With AMSET without the carriers' screening of phonons (r²SCAN's bands fitted to HSE06's, with spin-orbit coupling), we obtain for orthorhombic CsBaBiUO7 (Imma) (temperature: 900, bands: hse06, carriers: electrons, doping: 19) an AMSET-predicted Seebeck coefficient α at 900 K for 10¹⁹ cm⁻³ electron doping of -544 uV/K, a maximum n-type power factor at 900 K (AMSET) of 2.2 μW/(cm K²), a peak n-type thermoelectric power factor S²σ at 900 K along the most favorable axis, from AMSET of 6.6 μW/(cm K²), an AMSET n-type PF_best/PF_worst at 900 K and the optimal doping for the best axis of 1000 and a peak n-type ZT at 900 K with an assumed lattice thermal conductivity of 0.18. With r²SCAN+rVV10, we obtain for orthorhombic TcBr3 (Pmmn) a bulk modulus K of 18 GPa. Calculations on trigonal Y2MgCS2 (P-3m1) (wavelength: 850, thickness: 600, diameter: 5, bias: 1.2, gap: HSE06, bands: hse06) with a photodiode's simulation (drift-diffusion, with HSE06's gap and carriers and r²SCAN's spectrum) yield a photodiode cut-off frequency of 18.87 GHz, a quantum efficiency η at λ = 850 nm of 95 %, a bandwidth × quantum efficiency of 17.97 GHz and a saturation photocurrent per unit area of 12703.4 A/cm². Calculations on V15F32 (P-1) (temperature: 300) with Boltzmann equation in PET-OMat, on a structure that the potential relaxed and DFT didn't (remark: without scattering by electrons or spins) yield a MLIP-based phonon thermal conductivity in the b direction at 300 K from Boltzmann transport theory of 5.52 W m⁻¹ K⁻¹ and a lattice thermal conductivity along [001] at 300 K obtained by solving the BTE with MLIP force constants of 5.26 W m⁻¹ K⁻¹. With PBEsol, we obtain for the hexagonal TiNbN2 (10-13) surface (P63/mmc) a work function Φ of 3.31 eV. Calculations on rhombohedral MgWSiN4 (R-3) with HSE06 yield a calculated smallest direct gap of 2.85 eV. Calculations on Mg2TaN2 (R-3m) with r²SCAN+rVV10 yield a modulus of rigidity (G) of 79 GPa and a Young's modulus of 201 GPa. With r²SCAN+U, we obtain for BiNiO3 (P-1) a frequency of the lowest-lying optic mode at the zone centre of 73 cm^-1. Calculations on tetragonal Ni2AlSi3 (I-42d) with r²SCAN yield a volumetric mass density of 4.78 g/cm³, an energy above the convex hull of competing phases of -23 meV atom⁻¹, a cohesive energy Ec of 4.96 eV atom⁻¹ and a D(EF) of 0.17 per eV per atom. With r²SCAN+U, we obtain for MgCo(CO3)2 (R-3) (remark: the magnetic order is undecided) a net magnetic moment μ of 0.30 μ_B/atom. With r²SCAN, we obtain for monoclinic ZrCo3Ge2 (C2/m) a maximum local magnetic moment of 1.36 μ_B, a spontaneous magnetization of 0.00 T and an absolute spin polarisation at the Fermi level of 0.00 %. Calculations on cubic AgCu3O2 (I4132) (temperature: 600, bands: hse06, carriers: electrons, doping: 19) with AMSET without the carriers' screening of phonons (r²SCAN's bands fitted to HSE06's, with spin-orbit coupling) yield an electron mobility at 600 K (AMSET) of 25 cm2/V·s, an AMSET electron mobility along the second-best axis at 600 K of 25 cm2/V·s, a polar optical phonon (POP) fraction of intrinsic electron scattering at 600 K of 78 %, a polar optical phonon scattering rate of electrons in the pure crystal at 600 K of 65.6 per ps, an electron mobility at n = 10¹⁹ cm⁻³ and 600 K (AMSET) of 19 cm2/V·s and an electron conductivity σn at 600 K (10¹⁹ electrons/cm³, AMSET) of 30 S/cm. Calculations on wolframite-type NiMoO4 with r²SCAN+U with the gap of HSE06, with independent particles yield an optical constant k of the film at 193 nm of 1.30 and a film n at 193 nm of 1.83. With r²SCAN+rVV10, we obtain for triclinic Pb5Bi4Ge2Te13 (P-1) a modulus of rigidity (G) of 22 GPa and a Young's modulus of 54 GPa. Calculations on hexagonal Rb3LuGe2O7 (P63/mmc) with r²SCANh yield an electronic part of the relative permittivity (εel) of 2.83, a frequency of the lowest-lying optic mode at the zone centre of -53 cm^-1 and a highest phonon frequency at Γ with the non-analytical term correction of 933 cm^-1. Calculations on orthorhombic IrGe2 (Cmce) with r²SCAN+rVV10 yield an average volume per atom of 16.3 Å3/atom.